Computed values

O7 Sc5 (#12); r²SCAN; volume: 10.9 Å³/atom
Pt9In2Bi (P4/mmm); r²SCAN; bulk modulus: 207 GPa